DFT-r2SCAN predicts that an As_{Si} center in tetragonal ZrCoSi [P4/nmm, tetragonal] (1 in 8) has a DOS within ~0.4 eV of E_F of 0.615 states/eV per atom. DFT-PBEsol gives a neutral Pd vacancy in Mg2Zr3Pd3 [P63/mcm] (32-atom cell) a DOS within ~0.4 eV of E_F of 0.846 states/eV per atom. DFT-PBEsol gives CoNi2InSb [P-6m2] a bulk elastic modulus of 148 GPa. MACE-MPA-0 (machine-learned potential) predicts that monoclinic Zr5Sc3Fe2Co6 [C2, monoclinic] has an E_form of -0.29 eV per atom.